{"formula": "GaN", "case": "Sb_Ga defect, charge +1, 1 unpaired electron", "xc": "GGA-PBEsol", "nearest-neighbor Sb–N distance (3 N atoms) [angstrom]": 2.08, "Sb–N bond-stretching force constant (3 nearest N neighbours) [eV/Å²]": 11.0, "Sb–N distance (4th nearest N atom) [angstrom]": 2.12, "Sb–N stretching force constant for the 4th nearest N atom [eV/Å²]": 7.9}